DFT results

We ran HSE on RaPrCuS3 (space group Pnma) (remark: 4f levels left out) and found that its calculated band gap is 1.82 eV. We ran r²SCAN+rVV10 on the (013) surface of KNaGa<sub>2</sub>Bi<sub>2</sub>Sb<sub>6</sub> (space group Pmn2<sub>1</sub>, orthorhombic) (remark: may be polar) and found that its surface energy is 0.56 J/m². When Ba2La2Ga9Al3Th2N18 (space group P1) is calculated with GGA-PBEsol, the formation energy is -0.91 eV per atom. We ran r²SCAN+rVV10 on GaGe<sub>2</sub>SbTe<sub>6</sub> (space group R3, rhombohedral) and found that its density is 5.92 g/cm³ and its cohesive energy is 3.03 eV/atom. When the tungsten osmium boride WOsB<sub>4</sub> (space group P-6m2, hexagonal) is calculated with DFT-LDA, the reflectance at 58.4 nm by TDDFT is 42.5 %, the reflectance at 30.4 nm by TDDFT is 0.90 %, the depth of absorption at 58.4 nm by TDDFT is 5.8 nm and the depth of absorption at 30.4 nm by TDDFT is 24.3 nm. We ran r²SCAN fit to orders on the thulium chromium sulfide TmCrS<sub>3</sub> (space group P6<sub>3</sub>22, hexagonal) (transition: Néel) and found that its mean-field Néel temperature by the fit to orders is 341 K, its Curie-Weiss temperature by the fit to orders is -381 K, its magnon bandwidth by the fit to orders is 57 meV and its magnon speed by the fit to orders is 25.3 km/s. When the (10-10) surface of MoTe<sub>3</sub>O<sub>9</sub> (space group P31c, trigonal) is calculated with r²SCAN+rVV10, the ionization energy is 6.70 eV. We ran r²SCAN+rVV10 on the lanthanum tin oxide La<sub>5</sub>Sn<sub>3</sub>O (space group I4/mcm, tetragonal) and found that its calculated band gap is 0.00 eV. When Mg<sub>3</sub>TeSe<sub>2</sub> (space group Cc, monoclinic) is calculated with DD-RSH-CAM with spin-orbit coupling, the calculated excess of the least direct gap over the band gap by DD-RSH-CAM is 0.00 eV. When Li2BaS2 (space group I4/mmm) is calculated with r²SCAN+rVV10, the shear modulus is 31 GPa and the Young's modulus is 77 GPa. We ran r²SCAN, of the electrons alone, at long wavelengths on Ra<sub>3</sub>SiO (space group Pnma, orthorhombic) and found that its birefringence is 0.112 and its refractive index is 3.715. When intermetallic Ca<sub>2</sub>HgSn (space group Fm-3m, cubic) is calculated with r²SCAN, the shear modulus is 31 GPa and the Young's modulus is 74 GPa.